First-principles data

compound & symmetry & system & functional & result \\
\hline
monoclinic ZrTa2C3 & C2/c & neutral interstitial H atom, 36-atom supercell & PBEsol & electronic density of states near the Fermi level (within about 0.4 eV) 0.277 states/eV per atom \\
Pd2Cu & I4/mmm & - & HSE06 & calculated E_g 0.0 eV \\